Task: estimate the r2SCAN+U result for Tl₂NiCrF₆ in I4/mmm, No. 139.
Answer: DOS effective mass md* of the conduction band 0.66 m_e, electron effective density of states (Nc) at room temperature 1.3e+19 cm^-3, energy offset of the next same-spin conduction band 0.45 eV, mh* 2.6 m_e, hole density-of-states effective mass 6.4 m_e and effective density of states for holes at room temperature 4.1e+20 cm^-3

Task: estimate the r2SCAN+rVV10 result for C₁₆H₁₁NOS₂ in P1̄, No. 2.
Answer: DOS effective mass md* of the conduction band 12 m_e, electron effective density of states (Nc) at room temperature 1.1e+21 cm^-3, energy separation to the next conduction band 0.04 eV, mh* 6.7 m_e, hole density-of-states effective mass 6.1 m_e and effective density of states for holes at room temperature 3.8e+20 cm^-3

Task: estimate the r2SCAN+rVV10 result for K₃BiSc₂Se₆ in C2/m, No. 12.
Answer: DOS effective mass md* of the conduction band 2.3 m_e, electron effective density of states (Nc) at room temperature 8.7e+19 cm^-3, energy separation to the next conduction band 0.03 eV, mh* 1.2 m_e, hole density-of-states effective mass 4.6 m_e and effective density of states for holes at room temperature 2.5e+20 cm^-3

Task: estimate the r2SCAN result for GaAl₇O₁₂ in R3̄, No. 148.
Answer: DOS effective mass md* of the conduction band 0.42 m_e, electron effective density of states (Nc) at room temperature 6.9e+18 cm^-3, energy separation to the next conduction band 1.82 eV, mh* 4.2 m_e, hole density-of-states effective mass 10 m_e and effective density of states for holes at room temperature 8.2e+20 cm^-3

Q: What does r2SCAN+U+rVV10 give for MnF4 in P42/mnm?
A: The DOS effective mass md* of the conduction band is 8.0 m_e, the electron effective density of states (Nc) at room temperature is 5.7e+20 cm^-3, the energy offset of the next same-spin conduction band is 0.00 eV, the mh* is 41 m_e, the hole density-of-states effective mass is 28 m_e and the effective density of states for holes at room temperature is 3.7e+21 cm^-3.

Task: estimate the r2SCAN+U result for Ba₂DyWO₆ in C2/m, No. 12.
Answer: DOS effective mass md* of the conduction band 1.8 m_e, electron effective density of states (Nc) at room temperature 6e+19 cm^-3, energy offset of the next same-spin conduction band 0.11 eV, mh* 4.4 m_e, hole density-of-states effective mass 9.5 m_e and effective density of states for holes at room temperature 7.3e+20 cm^-3

Task: estimate the r2SCAN+rVV10 result for C₂H₃ClOS in Pnma, No. 62.
Answer: DOS effective mass md* of the conduction band 11 m_e, electron effective density of states (Nc) at room temperature 9.4e+20 cm^-3, energy separation to the next conduction band 0.00 eV, mh* 3.1 m_e, hole density-of-states effective mass 5.9 m_e and effective density of states for holes at room temperature 3.6e+20 cm^-3

Q: What does r2SCAN+rVV10 give for Rb₃Nd₂HoTe₆ in C2/m, No. 12?
A: The DOS effective mass md* of the conduction band is 1.3 m_e, the electron effective density of states (Nc) at room temperature is 3.9e+19 cm^-3, the energy separation to the next conduction band is 0.19 eV, the mh* is 0.54 m_e, the hole density-of-states effective mass is 1.0 m_e and the effective density of states for holes at room temperature is 2.7e+19 cm^-3.

Task: estimate the r2SCAN+rVV10 result for MgHgSn₂As₄ in I4̄, No. 82.
Answer: DOS effective mass md* of the conduction band 0.022 m_e, electron effective density of states (Nc) at room temperature 8.4e+16 cm^-3, energy separation to the next conduction band 1.49 eV, mh* 0.46 m_e, hole density-of-states effective mass 0.96 m_e and effective density of states for holes at room temperature 2.3e+19 cm^-3

Q: What does r2SCAN give for Sr3Th3UN8 in R-3m?
A: The DOS effective mass md* of the conduction band is 3.9 m_e, the electron effective density of states (Nc) at room temperature is 2e+20 cm^-3, the energy separation to the next conduction band is 0.47 eV, the mh* is 1.5 m_e, the hole density-of-states effective mass is 2.9 m_e and the effective density of states for holes at room temperature is 1.3e+20 cm^-3.

Task: estimate the r2SCAN result for RbPuF₅ in C2/c, No. 15.
Answer: DOS effective mass md* of the conduction band 14 m_e, electron effective density of states (Nc) at room temperature 1.4e+21 cm^-3, energy offset of the next same-spin conduction band 0.00 eV, E_CBM(opposite spin) − E_CBM 1.04 eV, hole density-of-states effective mass 15 m_e and effective density of states for holes at room temperature 1.4e+21 cm^-3

Task: estimate the r2SCAN+U result for KTlWF₆ in P3̄1c, No. 163.
Answer: DOS effective mass md* of the conduction band 6.7 m_e, electron effective density of states (Nc) at room temperature 4.3e+20 cm^-3, energy offset of the next same-spin conduction band 0.00 eV, E_CBM(opposite spin) − E_CBM 0.58 eV, mh* 5.8 m_e and hole density-of-states effective mass 4.3 m_e